First-principles data

According to LAK on r²SCAN geometries, a Ga atom (neighbours O at 1.81, 1.87, 1.88 and 1.93 Å; nearest metal Ga at 2.99 Å; 4.33 Å from the defect) at an O vacancy holding one H (charge 0; as H on metal; the missing O was bonded to 3 Ga; nearest metals Ga at 1.5 Å, Ga at 1.7 Å, Ga at 2.7 Å, Ga at 2.8 Å and Ga at 3.4 Å) in non-crystalline Ga$_{2}$O$_{3}$ (remark: not checked against measurements; a learned potential made the glass; the isotropic part lacks core polarization; this form is never the stable one in HSE06) has an isotropic hyperfine parameter for ⁶⁹Ga of 86.0 MHz, a principal value of A(⁶⁹Ga) with the smallest magnitude of 82.0 MHz, a principal ⁶⁹Ga hyperfine coupling constant of intermediate magnitude of 82.0 MHz and a largest-magnitude principal value of the ⁶⁹Ga hyperfine tensor of 92.0 MHz.